Calculations on the reaction NbBr$_5$(g) + SiH$_2$Cl$_2$(g) → Nb(SiHCl$_2$)Br$_4$(g) + HBr(g) with ωB97X-D3(BJ) yield a molar activation entropy from infinitely separated reactants along the singlet reaction path at 1 bar and 298 K of -172.0 J/(mol K) and a zero-point energy correction to the activation enthalpy from separated reactants (singlet pathway) of -5.1 kJ mol⁻¹.

Calculations on IrCl(CO)$_3$ + SiH$_2$Cl$_2$ → Ir(SiH$_2$Cl)Cl$_2$(CO)$_3$ (gas phase, oxidative addition) with ωB97X-D3(BJ) yield a molar activation entropy from infinitely separated reactants along the singlet reaction path at 1 bar and 298 K of -180.5 J/(mol K) and a zero-point energy correction to the activation enthalpy from separated reactants (singlet pathway) of 3.1 kJ mol⁻¹.